First-principles data

## AlGe2Y5 (space group No. 140)
r²SCAN results
energy above hull: 36 meV/atom
cohesive energy: 4.70 eV/atom
states at Fermi level: 0.49 per eV per atom
unenhanced Sommerfeld coefficient: 9.36 mJ/(mol K²)
density: 4.90 g/cm³

## Al2Pd9V (space group No. 123)
r2SCAN + SOC results
magnetic anisotropy constant: -0.040 MJ/m³
magnetic anisotropy energy: -0.043 meV per magnetic atom

## alpha-PbO2-type GeO2, S_O defect, in the growth limit that most favours this defect
r2SCAN with HSE06 band edges results
formation energy with Fermi level at valence band top (charge +3): -1.07 eV
formation energy with Fermi level at valence band top (charge +2): -0.61 eV
formation energy with Fermi level at valence band top (charge +1): 1.56 eV

## Cu2O4W (space group No. 2), Ta_W defect, Wyckoff position 2i (0.49, 0.07, 0.82), at the chemical potential limit that most favours the defect
r2SCAN with HSE06 band edges results
remark: further charges may be stable
formation energy with Fermi level at valence band top (charge 0): 0.69 eV
formation energy with Fermi level at valence band top (charge -1): 1.22 eV